First-principles data

r²SCAN gives orthorhombic Sr2H3F (space group Pmc21) a distance to the next valence band of 0.00 eV.

HSE predicts that orthorhombic CaB12C2 (space group Imma) has a computed band gap of 2.23 eV.

r²SCAN predicts that orthorhombic Zn2PdTi2 (space group Cmmm) has an elastic constant (C44) of 10.1 GPa, an elastic constant (C55) of 72.9 GPa and an elastic constant (C66) of 82.3 GPa.

r2SCAN+rVV10 shifted to the HSE06 gap predicts that rhombohedral CeIBrF (space group R3m) has a refractive index at 589 nm (across c) of 1.89 and a refractive index at 589 nm (along c) of 1.91.

r2SCAN+rVV10 predicts that RbAlP2S7 (space group C2) has an elastic constant (C46) of -0.7 GPa.

r²SCAN gives tetragonal Nb5Ge3 (space group I4/mcm) an interband ε2 (0.5 eV) of 79, an interband ε2 (0.75 eV) of 46, an interband ε2 (1 eV) of 32, an interband ε2 (1.25 eV) of 30, an interband ε2 (1.5 eV) of 24 and an interband ε2 (2 eV) of 20.

r2SCAN+rVV10 shifted to the HSE06 gap gives tetragonal RaSe3 (space group P-421m) a refractive index at 589 nm (across c) of 2.98 and a refractive index at 589 nm (along c) of 2.81.

r2SCAN+U+rVV10 gives rhombohedral Mn2LiNaBr6 (space group R3) an electron effective mass of 1.70 m_e.

r²SCAN predicts that monoclinic Cr7Se8 (space group C2/m) has an interband ε2 (0.5 eV) of 50, an interband ε2 (0.75 eV) of 24, an interband ε2 (1 eV) of 15, an interband ε2 (1.25 eV) of 11, an interband ε2 (1.5 eV) of 8.1 and an interband ε2 (2 eV) of 4.7.

HSE predicts that Rb4Y3ScS8 (space group R-3m) has a computed band gap with spin-orbit coupling of 3.04 eV.

r²SCAN predicts that tetragonal AlGaIr2Co2Hf2 (space group P-4m2) has an elastic constant (C11) of 324 GPa, an elastic constant (C12) of 108 GPa, an elastic constant (C13) of 157 GPa, an elastic constant (C33) of 276 GPa, an elastic constant (C44) of 106 GPa and an elastic constant (C66) of 60.4 GPa.

r²SCAN predicts that orthorhombic Hg11K3 (space group Immm) has a nearest neighbours (Hg–Hg) of 2.96 Å and a nearest neighbours (K–Hg) of 3.54 Å.